{"formula": "Fe2Ir", "sg": "C2/m", "xc": "DFT-r2SCAN", "remark": "doubtful", "cell volume per atom [Å³ per atom]": 12.9}
{"formula": "WNbPt2", "sg": "Cmmm, orthorhombic", "xc": "BLYP", "formation energy per atom [eV atom⁻¹]": -0.40}
{"formula": "ScHfNi4Al2", "sg": "P-6m2, hexagonal", "xc": "DFT-HSE06", "formation energy per atom [eV atom⁻¹]": -0.64}
{"formula": "SnGe4Si7", "sg": "P3m1, trigonal", "xc": "vdW-DF2", "formation energy per atom [eV atom⁻¹]": 0.09}
{"formula": "cubic Laves phase YCo2", "case": "+1.6% (111) biaxial strain", "xc": "DFT-PBEsol", "near-Fermi-level density of states (DOS, window half-width ≈ 0.2 eV) [states/eV per atom]": 1.299, "DOS spin polarization near EF [%]": -50.71, "highest spin moment of any atom [Bohr magnetons]": 1.150, "strain-induced change in total energy [meV atom⁻¹]": 3.468, "direction-averaged in-plane stress σip (positive for tension) [GPa]": 2.423}
{"formula": "Pb2CdSSe2", "sg": "I4mm", "case": "-1.6% biaxial strain in the (001) plane", "xc": "DFT-r2SCAN", "strain perpendicular to the (001) plane [%]": 0.644}
{"formula": "Pt2Pd2Fe5", "sg": "C2/m, monoclinic", "xc": "EAM (force field)", "lowest q = 0 optical phonon frequency ν_opt (minus sign if imaginary) [1/cm]": 79.54}
{"formula": "ordered CGe0.25Si1.75", "sg": "P3m1, trigonal", "xc": "DFT-PBEsol", "cell volume per atom [Å³ per atom]": 13.8}
{"formula": "Ag2Sb2MnSe6", "sg": "C2, monoclinic", "case": "ordered C2 structure with 44% unlike-atom pairs", "xc": "MACE-MPA-0 (machine-learned potential)", "G_Hill [GPa]": 14.06, "aggregate Young's modulus Y (VRH) [GPa]": 37.43, "max. Γ phonon freq. (computed cell) [1/cm]": 215.4, "energy per atom referenced to the C2/m atomic arrangement [meV atom⁻¹]": -3.811, "VRH Poisson's ratio": 0.331, "polycrystalline longitudinal sound velocity [km/s]": 3.037}
{"formula": "C10H6S2", "sg": "P-1, triclinic", "case": "external pressure of 3 GPa", "xc": "M05-2X", "calculated smallest valence-to-conduction band gap at the same k-point [eV]": 5.356}
{"formula": "ordered ZnSe0.2Te0.8", "sg": "Cm, monoclinic", "case": "+3% uniaxial deformation along [001], cell otherwise fixed", "xc": "DFT-PBEsol", "CBM effective mass [m₀]": 0.08}
{"formula": "Fe3Au8", "sg": "C2/m, monoclinic", "xc": "DFT-r2SCAN", "net spin moment [μB per atom]": 0.92}
{"formula": "C24H10F24N10Ir2", "sg": "P-1, triclinic", "xc": "rVV10", "ρ_calc [g/cm3]": 2.516, "mean nearest-neighbor separation [Å]": 1.309, "cell parameter a [Å]": 9.283, "b lattice parameter [Å]": 9.301, "c [Å]": 10.62, "mean distance between the iridium site and the 6 closest atoms [Å]": 2.153}
{"formula": "InLu5N6", "sg": "C2/m", "xc": "DFT-PBEsol", "mean distance between the indium site and the 6 closest atoms [Å]": 2.397}
{"formula": "WNi4Al", "sg": "F-43m, cubic", "xc": "vdW-DF-cx", "remark": "doubtful", "net spin moment [μB per atom]": 0.07}
{"formula": "Pd3Zn", "sg": "Fm-3m", "xc": "SCAN+rVV10", "calculated electronic band gap [eV]": 0.00}
{"formula": "Hf2ZrSnS8", "sg": "P2", "xc": "r2SCAN+D3(BJ)", "cell parameter a [Å]": 5.900, "b lattice parameter [Å]": 7.305, "c [Å]": 6.314, "ρ_calc [g/cm3]": 5.025, "mean nearest-neighbor separation [Å]": 2.544}
{"formula": "Hf4VCN4", "sg": "I4mm, tetragonal", "xc": "DFT-r2SCAN", "remark": "doubtful: the run may have ended in a false, metastable or unconverged electronic or spin state", "net spin moment [μB per atom]": 0.00}
{"formula": "Rb2Hg3Ti2S8", "sg": "P-1, triclinic", "xc": "MS0", "remark": "doubtful: it includes the strain energy of another functional's geometry", "formation energy per atom [eV atom⁻¹]": -0.94}
{"formula": "Hf2TiO5", "sg": "Cmc2_1, orthorhombic", "case": "external pressure of 4 GPa", "xc": "DFT-r2SCAN", "cell volume per atom [Å³ per atom]": 13.3}
{"formula": "Pb2HfS4", "sg": "Pbam, orthorhombic", "xc": "DFT (LDA)", "hole effective mass (harmonic mean over directions) [m₀]": 0.478}
{"formula": "CoPt4", "sg": "I4/mmm, tetragonal", "case": "+1.6% biaxial (001) strain at constant perpendicular cell length", "xc": "MACE-MPA-0 (machine-learned potential)", "strain-induced change in total energy [meV atom⁻¹]": 12.66, "direction-averaged in-plane stress σip (positive for tension) [GPa]": 8.127}
{"formula": "Zr6O3N", "sg": "R-3", "xc": "DFT-PBEsol", "formation energy per atom [eV atom⁻¹]": -2.10}
{"formula": "NiCo5Al4", "sg": "P4/mmm, tetragonal", "case": "external pressure of 5 GPa", "xc": "DFT-PBEsol", "net spin moment [μB per atom]": 0.22}